DFT results

When antimony-doped R3m InGaZnO$_4$ with a dopant concentration of 3.1×10²¹ cm⁻³ (25% of the indium sites) (host crystal with unmixed Ga and Zn layers at its undoped r2SCAN lattice constants, regularly spaced neutral dopants, without spin-orbit effects) is calculated with LAK on r2SCAN geometries (remark: not checked against measurements), the mean energy of the Sb p level in the conduction band (above the valence band edge) is 5.67 eV, the bottom of the Sb p level in the conduction band (above the valence band edge) is 4.52 eV, the top of the Sb p level in the conduction band (above the valence band edge) is 6.59 eV, the filling of the Sb p level in the conduction band is 0.0 % and the share on Sb of the Sb p level in the conduction band is 36 %.
When ZnO (P63mc) with Sb on 6.25% of the Zn sites (2.6×10²¹ cm⁻³) (periodic array of neutral dopants, at the undoped r2SCAN lattice, site symmetry 1, no spin-orbit coupling) is calculated with TASK on r2SCAN geometries (remark: not checked against measurements; another form is close in energy, and other methods may prefer it; its carriers are neither clearly free nor bound), the mean energy of the Sb p level in the conduction band (above the valence band edge) is 4.59 eV, the bottom of the Sb p level in the conduction band (above the valence band edge) is 3.66 eV, the top of the Sb p level in the conduction band (above the valence band edge) is 6.26 eV, the filling of the Sb p level in the conduction band is 0.0 % and the share on Sb of the Sb p level in the conduction band is 36 %.